Computed values

When orthorhombic MgSrBaAs$_2$ (space group Cmc2$_1$) (pressurized to 2 GPa) is calculated with DFT (PBEsol) (remark: without LO-TO splitting), the ω$_{max}$(Γ) is 285 1/cm. When ScNaSSe (space group R3m) is calculated with DFT (PBEsol) (remark: doubtful; without LO-TO splitting), the ω$_{max}$(Γ) is 329 1/cm.